First-principles data

Q: What does HSE06 at r2SCAN's lattice give for a vacancy of Ca next to interstitial F in CaF2 (Fm-3m) (charge -1, C3v symmetry) (remark: the structure may be metastable in r2SCAN)?
A: The length of the defect's F-F bond is 1.377 Å.